Formula	Symmetry	Functional	Shear modulus of elasticity [GPa]	Young's modulus [GPa]
tin monoxide	P2_13	r2SCAN meta-GGA	21	54
NaBiSe2	R-3m	r2SCAN+rVV10	25	63